First-principles data

At the r²SCAN level, TaSc2BiO8 (Cmmm) shows a highest polar longitudinal frequency of 747 cm-1.
At the r²SCAN level, scheelite-type ReNaO4 shows a highest polar longitudinal frequency of 968 cm-1.
At the r²SCAN level, TiNa2F6 (P321) shows a highest polar longitudinal frequency of 679 cm-1.
According to r2SCAN and HSE06, IrCaSiO6 (P-31c) has a highest polar longitudinal frequency of 765 cm-1.
According to r2SCAN and r2SCAN+rVV10, Pb2AgBr5 (C2/c) has a highest polar longitudinal frequency of 155 cm-1.
According to r2SCAN and r2SCAN+rVV10, InSbS (C2/m) has a highest polar longitudinal frequency of 287 cm-1.
At the r2SCAN+U and HSE06 level, FeK2F5 (Pnma) shows a highest polar longitudinal frequency of 582 cm-1.
At the r²SCAN level, SnPtSe (P2_13) shows a highest polar longitudinal frequency of 207 cm-1.